Computed values

formula & space group & case & method & electronic DOS in a window of about ±0.2 eV centered on the Fermi energy [states/eV per atom] & spin polarization near the Fermi level [%] & maximum spin magnetic moment on a single atom [Bohr magnetons] \\
\hline
Ni4Co & I4/m & shear strain of +1.5% between the [110] and [001] directions & HISS & 0.252 & -22.44 & 2.226 \\